Mg1 Ni10 Sc1 (space group Pmmm) was studied in r2SCAN, where its n(Sc 3d) per atom summed over filled states equals 1.8, its centre of gravity of the occupied Sc 3d states with respect to the Fermi energy equals -2.51 eV, its n(Ni 3d) per atom summed over filled states equals 8.9 and its centre of gravity of the occupied Ni 3d states with respect to the Fermi energy equals -2.04 eV.
Within r²SCAN+U, Ac1 Al1 O6 Pu1 (space group P312) is found to have a magnitude of m_s(Pu) with SOC of 1.98 Bohr magnetons and a total spin magnetization with SOC of 1.92 μB per formula unit.